Simulation summary

1. Ca₃TiO₅ (R-3m): r²SCAN ΔHf -3.30 eV per atom
2. LiFe₃Pt₂O₉ (P6₃/mcm): r2SCAN+U net magnetization μ₀M with unconstrained spin directions 0.00 T, net moment per magnetic atom from an unconstrained noncollinear calculation 0.00 μB